Computed values

| Formula | Symmetry | System | Method | Remark | Result |
|---|---|---|---|---|---|
| Ca6PdBi2 | P-62m | (10-10) surface, 21.7 Å film | optB88-vdW | - | DOS within ~0.2 eV of EF 0.633 states/eV per atom |
| VAu | P21/m | (010) surface, 4.1 Å film | r²SCAN | - | DOS within ~0.2 eV of EF 0.499 states/eV per atom |
| Co2IrTi3 | P-3m1 | (10-10) surface plane, 3.7 Å film | vdW-DF-cx | - | DOS within ~0.2 eV of EF 0.838 states/eV per atom; largest single-site spin moment (m_max) 0.003 μ_B |
| Sc6Ru5Co | Immm | (001) surface, 6.7 Å film | r²SCAN | - | DOS within ~0.2 eV of EF 1.055 states/eV per atom |
| Ag3Au4Sn2 | C2/m | - | r2SCAN+D3(BJ) | - | DOS within ~0.2 eV of EF 0.233 states/eV per atom |
| In2NSc6 | Fm-3m | (111) surface plane, 20.6 Å film | r²SCAN | - | DOS within ~0.2 eV of EF 1.014 states/eV per atom |
| Mg2YIn3 | Cmmm | (100) surface, 4.5 Å film | HSE06 | doubtful | DOS within ~0.2 eV of EF 0.601 states/eV per atom |
| BiCu2Sc2 | P4/mbm | (101) surface plane, 6.7 Å film | PBEsol | - | DOS within ~0.2 eV of EF 0.694 states/eV per atom |
| Au2Pd8Te | C2/m | (100) surface plane, 20.6 Å film | HSE12s | - | DOS within ~0.2 eV of EF 0.422 states/eV per atom |
| MoCu | P4/mmm | (110) surface, 3.6 Å film | HSE06 | - | DOS within ~0.2 eV of EF 0.378 states/eV per atom |
| Ag2Pd | Pnma | (001) surface plane, 9.1 Å film | r²SCAN | - | DOS within ~0.2 eV of EF 0.310 states/eV per atom |
| Ag2Pt | - | slab model of the (10-11) surface, about 11 Å thick ({511} on the underlying cubic axes), with Cu for the outermost Ag | PBEsol | - | DOS within ~0.2 eV of EF 0.412 states/eV per atom |